Calculations on a surface Ir atom (bonded to 9 Ir, and to Cl of the adsorbate; 1.2 Å below the adsorbate-free surface's top heavy atom) beside intact adsorbed AlMe2Cl on (111) surface of iridium with 25% of its fcc hollows occupied by oxygen in a 2×2 superstructure (coverage = 0.98/nm2) with PBEsol ΔSCF on r2SCAN+rVV10 geometries (remark: its lab check passed, but had no case like this; at best metastable, as a reacted form is lower) yield an Ir 4f7/2 BE (vs. EF, one-point calibration to experiment) of 60.49 eV and an Ir 4f7/2 BE shift from the substrate signal of -0.32 eV.